Calculated properties

compound & symmetry & case & theory & remark & result \\
\hline
fully hydrogen-covered diamond(111), a single H on each outermost C & - & etch step (*C)3CH + Br(g) → (*C)3C• + HBr(g) (Br• taking H), in-plane supercell area: 0.88 nm2 & rev-vdW-DF2//r2SCAN+rVV10 & not checked against measurements; without the halogen atom's spin-orbit coupling & energy change of reaction, separated reactants to products after desorption 0.44 eV \\
GaMe3 adsorbed on AlN(0001), with three F for every four top Al atoms & - & coverage 1.00 per nm², reacted: split into GaC2H6 (on Al and F) and CH3 (on Al), 1 Ga-C bond opened & rev-vdW-DF2//r2SCAN+rVV10 & not checked against measurements; the slab has an unscreened polarization field; other products may be lower & energy of reactive adsorption from the gas phase, negative for exothermic adsorption -2.44 eV \\
Sb in place of one Si atom 5.0 Å below the Si/Ti-terminated TiSi(210) surface & - & axes b < c < a & BEEF-vdW on rescaled rev-vdW-DF2 geometries & the same calculation in rev-vdW-DF2 missed its lab check on pure metals & ΔE$_{sub}$ (Sb from SbH$_{3}$(g) − 3/2 H$_{2}$(g), Si to Si(s)) 0.67 eV \\
rhombohedral BTO & R3m & tantalum dopant on a titanium site & HSE06 & spin-orbit coupling matters here, and is left out; less sure for a partly filled d or f shell; the host's gap is unsure; this method missed its lab check & (1+/0) defect level above the top of the valence band 3.43 eV; (1+/0) defect level below the bottom of the conduction band 0.73 eV \\